Cu8Sb (copper antimonide) (I4/mmm, No. 139), (110) face, 11.0 Å thin film by DFT-PBEsol -> electronic DOS in a window of about ±0.2 eV centered on the Fermi energy 0.311 states/eV per atom